Calculated properties

Calculations on two-step rhodium thermal ALD on a Rh(100) substrate with a Rh(hfacac)(CO)2–H2O pulse sequence (doses: 10 Pa for 2 s then 100 Pa for 10 s, with 5 s purges, hfac: hexafluoroacetylacetonate) with a mean-field microkinetic model on optB88-vdW//rev-vdW-DF2 (worse than guessing on published processes) (remark: this model missed its lab check; the model has no sink for the precursor's carbon, so any that stays limits growth; saturation is unsure, as dense layers rebuild the surface; self-limited growth) yield a net Rh growth per cycle (200 °C) of 1.5 atoms/nm², a net Rh growth per cycle (300 °C) of 2.5 atoms/nm² and a net Rh growth per cycle (400 °C) of 2.6 atoms/nm².